{"compound": "Nb5Ni2", "space_group": "I4/mmm", "method": "DFT (LDA)", "density of states within about 0.2 eV of the Fermi energy [states/eV per atom]": 1.043}